Calculated properties

Ca4V2O9 (space group P-3c1)
functional: DFT (r2SCAN)
gap slope with pressure: 20.0 meV/GPa
calculated gap slope with log volume: -2.49 eV
calculated least direct gap slope with log volume: -2.52 eV
hydrostatic bulk modulus: 125 GPa